First-principles data

## triclinic CaLiMg3N4Y (space group P1)
DFT-r2SCAN results
bulk modulus: 120 GPa

## trigonal IrPd3Sb4(10-10) (space group P-3m1)
RPBE results
E_ads(H) from RPBE: -0.20 eV

## monoclinic RbSSe (space group C2/c)
r²SCAN+rVV10 results
heat of formation: -0.8 eV/atom

## monoclinic O6SnSr2Zr (space group P2_1/c)
DFT-r2SCAN results
magnetic moment per atom: 0.0 Bohr magnetons per atom

## tetragonal Be3Cd4MgTe8 (space group P-4)
DFT-HSE06 results
theoretical band-gap energy: 2.5 eV

## orthorhombic Hg5Mg8TiZn2 (space group Pmm2)
DFT-r2SCAN results
rigidity modulus: 25 GPa
Young's modulus: 65 GPa

## tetragonal GeLi2SrTe4 (space group I-42m)
r²SCAN+rVV10 results
bulk modulus: 30 GPa

## orthorhombic BNiW(101) (space group Pnma), ISPIN = 1
DFT-PBEsol results
work function: 5.1 eV

## MgCoCrO4 (space group P4122)
DFT-r2SCAN results
atomic volume: 10 A^3/atom

## Ga2Al2Ge4TeSe3 (space group P2/m)
DFT-HSE06 results
theoretical band-gap energy: 1.3 eV

## monoclinic O12Sc7V(111) (space group C2/c)
DFT-r2SCAN results
surface energy σ: 1.1 J m⁻²

## SrBiO3 (space group P21/c), neutral Bi vacancy
DFT-r2SCAN results
change in total cell magnetization due to one vacancy: 0.00 μ_B

## tetragonal MgO4TiV (space group P4_122)
r²SCAN+U results
maximum on-site magnetic moment: 2.04 μ_B
μ0M: 0.00 T
energetic preference for ferromagnetism over the lowest-lying alternative ordering: -101 meV per magnetic atom

## monoclinic As4Hf3O18Sn (space group Cm), neutral vacant oxygen site
DFT-r2SCAN results
change in total cell magnetization due to one vacancy: 0.00 μ_B

## orthorhombic B4Nb3Re2Ti (space group Amm2)
DFT-r2SCAN results
bulk modulus: 292 GPa

## trigonal Sb9Te (space group P-3m1)
r²SCAN+D4 results
atomic volume: 31 A^3/atom